DFT results

CaReF₆ (R3̄, No. 148), +1% biaxial strain in the (11-20) plane / DFT (PBEsol) (remark: without LO-TO splitting) / highest optical phonon frequency at Γ 656 cm^-1